At the r²SCAN with HSE06 band edges level, the GdB$_{6}$/Ge(110) metal-semiconductor junction (remark: this method failed its lab check; 4f levels left out) shows an electron barrier of 0.39 eV and a hole barrier of 0.26 eV.

At the r²SCAN with HSE06 band edges level, the Pd/CdS(10-10) metal-semiconductor junction (remark: this method failed a lab check: a barrier's change between two contacts on one III–V crystal; this method failed a lab check: a barrier's change between two nitrides or other such compounds on Si or Ge) shows an electron barrier of 0.47 eV and a hole barrier of 1.69 eV. In experiments on Pd on CdS, the Schottky barrier for electrons is 0.62 eV (n-type).

At the r²SCAN with hybrid band edges level, an amorphous AlYO$_{3}$ gate dielectric on GaN (remark: a learned potential made the glass; this method failed a lab check: barrier for electrons) shows an electron barrier of 1.884 eV.

At the r²SCAN with HSE06 band edges level, the ZrNi/InGaAs$_{2}$(001) metal-semiconductor junction (remark: this method failed its lab check) shows an electron barrier of -0.16 eV and a hole barrier of 0.68 eV.

At the r²SCAN+rVV10 with HSE06 band edges level, P63/mmc V2AlC(0001) on P-31m InSiTe3(0001) (remark: this method failed a lab check: a barrier's change between two metals on one substrate) shows an electron barrier of 0.00 eV and a hole barrier of 0.87 eV.

According to r²SCAN with HSE06 band edges, the Pt$_{2}$Si/Si(001) metal-semiconductor junction, with segregated Er (remark: this method failed its lab check; 4f levels left out) has an electron barrier of 0.48 eV and a hole barrier of 0.64 eV.

According to r²SCAN with HSE06 band edges, the Ti$_{5}$Si$_{3}$/AlGaN$_{2}$(000-1) metal-semiconductor junction (remark: this method failed its lab check) has an electron barrier of 1.45 eV and a hole barrier of 2.74 eV.

According to r²SCAN+rVV10 with HSE06 band edges, a bcc Mo(111) contact on cubic Li$_{2}$Te(111) (remark: this method failed a lab check: a barrier's change between two metals on one substrate) has an electron barrier of 0.05 eV and a hole barrier of 2.87 eV.

At the r²SCAN with HSE06 band edges level, the Mg$_{2}$Cu/α-Ga$_{2}$O$_{3}$(0001) metal-semiconductor junction (remark: this method failed its lab check) shows an electron barrier of -0.75 eV and a hole barrier of 5.37 eV.

According to r²SCAN with HSE06 band edges, the VPt/diamond(001) metal-semiconductor junction (remark: this method failed its lab check) has an electron barrier of 4.07 eV and a hole barrier of 1.22 eV.

At the r²SCAN+rVV10 with HSE06 band edges level, a cubic TiN(100) contact on rhombohedral RbHoS$_{2}$(10-14) (remark: this method failed a lab check: a barrier's change between two metals on one substrate; 4f levels left out) shows an electron barrier of 0.52 eV and a hole barrier of 2.64 eV.

At the r²SCAN with hybrid band edges level, amorphous Ga0.6Ti0.4O1.7 on monolayer WSe2 (remark: a learned potential made the glass; this method failed its lab check) shows an electron barrier of 0.249 eV and a hole barrier of 3.554 eV.

At the r²SCAN with HSE06 band edges level, the TaRu/4H-SiC(000-1) metal-semiconductor junction (remark: this method failed its lab check) shows an electron barrier of 1.13 eV and a hole barrier of 2.01 eV.

At the r²SCAN with hybrid band edges level, amorphous B0.9Ga0.1O1.5 on 4H-SiC (remark: a learned potential made the glass; this method failed a lab check: barrier for electrons) shows an electron barrier of 2.274 eV.

According to r²SCAN+rVV10 with HSE06 band edges, the Pd(001)/rock salt-structured NaF(110) interface has an electron barrier of 3.87 eV.

According to r²SCAN with HSE06 band edges, the Y$_{5}$Ge$_{3}$/CdZnTe$_{2}$(001) metal-semiconductor junction (remark: this method failed its lab check) has an electron barrier of 0.21 eV and a hole barrier of 1.26 eV.

According to r²SCAN with HSE06 band edges, the Be/O-terminated diamond(001) metal-semiconductor junction (remark: this method failed its lab check) has an electron barrier of 2.72 eV and a hole barrier of 2.57 eV.

According to r²SCAN+rVV10 with HSE06 band edges, the Cu(111)/scheelite-structured HfGeO$_{4}$(001) interface has an electron barrier of 1.66 eV.

According to r²SCAN+rVV10 with HSE06 band edges, a hexagonal Ni$_{3}$N(10-11) contact on zinc-blende AlSb(110) (remark: this method failed a lab check: a barrier's change between two metals on one substrate) has an electron barrier of 0.82 eV and a hole barrier of 0.73 eV.

According to r²SCAN with HSE06 band edges, the YPt$_{2}$/ZnTe(110) metal-semiconductor junction (remark: this method failed its lab check) has an electron barrier of 1.09 eV and a hole barrier of 0.87 eV.

According to r²SCAN+rVV10 with HSE06 band edges, P42/nmc Nb4O5(100) on Pm-3m LaAlO3(110) (remark: this method failed a lab check: a barrier's change between two metals on one substrate) has an electron barrier of 1.18 eV and a hole barrier of 3.68 eV.

At the r²SCAN+rVV10 with HSE06 band edges level, V(110) on ZrO2(001) (baddeleyite structure) shows an electron barrier of 0.92 eV.

At the r²SCAN with HSE06 band edges level, the NiAs/ZnO(10-10) metal-semiconductor junction (remark: this method failed its lab check) shows an electron barrier of 0.16 eV and a hole barrier of 2.34 eV.

According to r²SCAN+rVV10 with HSE06 band edges, a hexagonal Cr$_{2}$AlC(0001) contact on ferroelectric orthorhombic HfO$_{2}$(210) (remark: this method failed a lab check: a barrier's change between two metals on one substrate) has an electron barrier of 1.70 eV and a hole barrier of 4.34 eV.